Simulation summary

Calculations on a neutral La-on-Ca antisite defect in CaLa₂Te₃ (P3̄m1, No. 164) (pure-element reservoirs, 24-atom supercell) with r²SCAN yield a formation enthalpy of 0.20 eV.

With r²SCAN, we obtain for substitutional Ta on the In site in chalcopyrite CuInS₂ (substituted fraction x = 1/8) a total magnetization of the cell of 1.926 μ_B and a maximum atom-resolved spin moment of 0.972 μ_B.

Calculations on CoPtCu (P4mm) with r²SCAN yield a ΔEf of -0.06 eV atom⁻¹.

With PBEsol, we obtain for a (110) slab of Pb₄GeTe₅ (I4, No. 79) (14.2-Å-thick slab) an ionization energy of 4.52 eV.

Calculations on a (112̄0) slab of KNaGe₂As₂ (P3m1, No. 156) (3.8-Å-thick slab) with HSE03 yield an ionization energy of 3.43 eV.

With r²SCAN, we obtain for Cr₅Co (Cmmm, No. 65) (remark: doubtful) a magnetic moment of 0.52 μB per atom.

With MS1, we obtain for Sc₅SiSe₂S₂ (C2/m, No. 12) an electronic density of states near the Fermi level (within about 0.4 eV) of 0.425 states/eV per atom.

With BEEF-vdW, we obtain for substitutional K on the Ba site in BaTaSe₃ (P6₃/mmc, No. 194) (substituted fraction x = 1/6) an electronic density of states near the Fermi level (within about 0.4 eV) of 0.294 states/eV per atom.